Computed values

Crystal; Space group; Method; Result
La-Cr compound LaCr3; I4/mmm, tetragonal; r2SCAN; "largest atomic moment 3.09 μB; magnetisation 0.00 T; size of the spin polarisation at Fermi level 0.00 %"
Ti3B; Cmcm; r2SCAN; "density 4.53 g/cm³; cohesive energy 5.41 eV/atom; states at Fermi level 0.621 per eV per atom"